Compound	Space group	Functional	Result
tetragonal Be<sub>2</sub>CuPt	P4/mmm	r²SCAN	volume 10.6 Å³ per atom
tetragonal Ga<sub>2</sub>Ca<sub>3</sub>Te<sub>2</sub>O<sub>12</sub>	I4<sub>1</sub>/acd	r²SCAN	net magnetic moment 0.00 μB per atom
trigonal W<sub>2</sub>TaHf<sub>2</sub>C<sub>5</sub>	P3m1	r²SCAN	volume 11.2 Å³ per atom
tetragonal Ga<sub>4</sub>Pt<sub>3</sub>Cs	P4/mmm	r²SCAN	density 8.99 g/cm³; energy above competing phases 105 meV/atom; cohesive energy 4.13 eV/atom; states at Fermi level 0.35 per eV per atom